{"formula": "amorphous InGaZnO4 (6.9 OH/nm²)", "case": "etch step *Zn + *OH + HCl(g) + H2O(g) → *Zn-Cl + H2O(g) + H2O(g) (HCl turning OH into H2O, with H2O as the proton's relay, with its Cl going to Zn), in-plane supercell area: 1.16 nm2", "xc": "r²SCAN+rVV10", "remark": "one patch of a glass that a learned potential made; the surface is metastable, as it has a lower form", "length of the new Zn-Cl bond in the product [Å]": 2.36}